Computed values

* amorphous phase of InGaZnO$_4$ (3 K/ps quench), Ga atom (bonded to 4 O; to 5 O without the defect; 2.13 Å from the defect) at an O vacancy holding one H (charge +1; as H on metal; the missing O was bonded to 2 Ga and 1 Zn; nearest metals Ga at 1.7 Å, Zn at 1.8 Å, Ga at 2.1 Å, Zn at 3.6 Å and In at 3.6 Å): DFT (r2SCAN) (remark: such values missed their lab check; a learned potential made the glass; includes a lasting rearrangement of the glass) ⁷¹Ga quadrupole coupling C_Q (eQV_zz/h) -21.4 MHz, electric-field-gradient (EFG) asymmetry η 0.59
* amorphous oxide with a metal composition of In:Ga:Zn = 1:2:1, Ga atom (bonded to 5 O; to 4 O without the defect; 2.21 Å from the defect) at interstitial H (charge -1; as H on metal; nearest metals Zn at 1.6 Å, In at 2.2 Å, Ga at 2.2 Å, Ga at 3.3 Å and Zn at 3.6 Å): LAK on r2SCAN geometries (remark: such values missed their lab check; a learned potential made the glass; usually not the lowest form at this charge; includes a lasting rearrangement of the glass) ⁷¹Ga quadrupole coupling C_Q (eQV_zz/h) -22.7 MHz
* non-crystalline Ga$_2$O$_3$, Ga atom (bonded to 6 O; 2.65 Å from the defect) at interstitial H (charge +1; as a hydroxyl; nearest metals Ga at 2.3 Å, Ga at 2.6 Å, Ga at 2.7 Å, Ga at 2.8 Å and Ga at 2.9 Å): HSE06 on r2SCAN geometries (remark: such values missed their lab check; a learned potential made the glass; includes a lasting rearrangement of the glass) ⁷¹Ga quadrupole coupling C_Q (eQV_zz/h) 10.5 MHz
* amorphous oxide with a metal composition of In:Ga:Zn = 2:1:1, Ga atom (bonded to 4 O; 3.79 Å from the defect) at interstitial H (charge -1; as a hydroxyl; nearest metals In at 2.5 Å, Zn at 2.6 Å, Ga at 2.6 Å, In at 2.6 Å and In at 3.0 Å): DFT (r2SCAN) (remark: such values missed their lab check; a learned potential made the glass; it may ionize in a larger cell; metals trap two of the electrons, and in HSE06 such forms are almost never as stable as charge +1; includes a lasting rearrangement of the glass) ⁷¹Ga quadrupole coupling C_Q (eQV_zz/h) 7.8 MHz, electric-field-gradient (EFG) asymmetry η 0.43